Computed values

We ran GGA-PBEsol on the (1 0 1) face of Pd2Al intermetallic (I4/mmm, No. 139) (14.1 Å thick) and found that its E_surf is 1.94 J/m².